{"compound": "Cs2Al2As2O7", "space_group": "Imm2", "method": "r²SCAN+rVV10", "mass per unit volume [g/cc]": 4.01, "energy relative to competing phases [meV/atom]": -27, "cohesion energy [eV atom⁻¹]": 5.05}
{"compound": "Ni3InGe2", "space_group": "P6/mmm", "method": "DFT (r2SCAN)", "volume per atom [Å³ per atom]": 15}
{"compound": "CuInAl4S8", "space_group": "F-43m", "method": "a fit to the RPA's screening (on r²SCAN's bands)", "screening wavenumber [Å⁻¹]": 1.29}
{"compound": "SrWN3 (010) surface", "space_group": "P21/c", "method": "r²SCAN+rVV10", "remark": "may be polar", "surface formation energy [J/m2]": 0.9}
{"compound": "CsDyCdTe3", "space_group": "Cmcm", "system": "(010) surface", "method": "DFT (r2SCAN)", "remark": "may be polar", "surface formation energy [J/m2]": 0.6}
{"compound": "antifluorite Rb2O", "space_group": "Fm-3m", "method": "r²SCAN+rVV10", "bulk modulus B [GPa]": 30}
{"compound": "TaWS4", "space_group": "P-6m2", "method": "rev-vdW-DF2", "volume per atom [Å³ per atom]": 19}
{"compound": "Ca4MgAl2Si3O14", "space_group": "P1", "method": "DFT (r2SCAN)", "total magnetic moment per atom [μB/atom]": 0.0}
{"compound": "LiNiAsO4", "space_group": "Imma", "method": "Meep, on r²SCAN+U with the gap of HSE06", "wire grid polarizer contrast ratio at 248 nm [dB]": 0.6, "wire-grid transmission for the passed polarisation at 248 nm [%]": 98}
{"compound": "Co5Si2B", "space_group": "I4/mcm", "method": "r²SCAN+DMFT at 600 K with a fixed double counting, paramagnetic, from the conductivity under 0.5 eV", "DMFT plasma energy from the partial conductivity sum rule with a cutoff of 0.5 eV [eV]": 4.17}
{"compound": "Hf2PdSb3 (111) surface", "space_group": "P-4m2", "method": "DFT (PBEsol)", "surface formation energy [J/m2]": 1.1}
{"compound": "Fe8Al3 (10-17) surface", "space_group": "R-3m", "method": "DFT (r2SCAN)", "surface formation energy [J/m2]": 2.2}
{"compound": "La4Au2O9", "space_group": "Pbcn", "method": "DD-r²SCANH with spin-orbit coupling", "lowest direct band-to-band transition energy minus band gap in DD-r2SCANH [eV]": 0.01}
{"compound": "ZrSnGe", "space_group": "Cmcm", "method": "DFT (r2SCAN)", "bulk modulus B [GPa]": 95}
{"compound": "V5Ge3C (21-30) surface", "space_group": "P63/mcm", "method": "DFT (r2SCAN)", "surface formation energy [J/m2]": 2.0}
{"compound": "half-Heusler ZrPtSn", "method": "hybrid DFT (HSE06)", "calculated direct band gap [eV]": 2.16, "calculated band gap with SOC [eV]": 1.18}